{"formula": "dinickel silicide (Ni₂Si)", "sg": "No. 62", "case": "randomly distributed substitutional Ni on Si sites, orientational average without atomic motion, starting from ferromagnetic order, defects on 19% of silicon positions or 6.2 out of 100 sites in the crystal", "xc": "PBEsol + Kubo-Greenwood", "spin-up residual resistivity (spin parallel to the initial moments) [μΩ cm]": 160, "residual resistivity ρ_↓ of the spin channel antiparallel to the initial magnetic moments [μΩ cm]": 160}